Calculated properties

Q: What does rev-vdW-DF2 give for Al(N(CH3)2)F adsorbed on Al/Ir-terminated IrAl(110)?
A: The shortest bond from adsorbate Al to surface Ir is 2.54 Å, the shortest bond from adsorbate Al to surface Al is 2.70 Å, the shortest bond from adsorbate N to surface Al is 2.03 Å, the Al-N bond length within the adsorbate is 1.93 Å, the C-N bond length within the adsorbate is 1.48 Å and the Al-F bond length within the adsorbate is 1.68 Å.

Q: What does rev-vdW-DF2 give for AlH$_{3}$Cl adsorbed on the Ir(111) surface (remark: a bond is so stretched that an adsorbate may be little more than its pieces)?
A: The shortest bond from adsorbate Al to surface Ir is 2.47 Å, the shortest bond from adsorbate H to surface Ir is 1.63 Å and the Al-Cl bond length within the adsorbate is 2.09 Å.